- Zn substitution for Al at the (101)[010] symmetric tilt GB in CuAl2 (θ phase), substituting for Al 1.6 Å from the boundary plane, one solute atom per 0.92 nm²: DFT-r2SCAN (remark: not checked against measurements; a lower structure of the clean boundary exists) segregation energy from a substitutional site in bulk CuAl2 (negative if bound) -0.10 eV